Calculated properties

[r2SCAN] 6H-Ru2YBa3O9: total magnetic moment per atom = 0.00 μB per atom
[r2SCAN] PdCu2Au2 [Cmc21]: electric field gradient (EFG) V_zz at palladium nuclei = -1.42 ×10²¹ V/m², EFG asymmetry parameter η at the Pd site = 0.63, absolute value of the nuclear quadrupole coupling constant of palladium = 22.7 MHz, highest NQR transition frequency for Pd = 6.39 MHz
[r2SCAN+rVV10] rhombohedral HfIn2I6 [R-3]: bulk modulus B = 13.6 GPa
[HSE06] monoclinic YSrF5 [C2/c]: calculated minimum direct band gap = 9.49 eV, calculated E_gap with SO coupling = 9.49 eV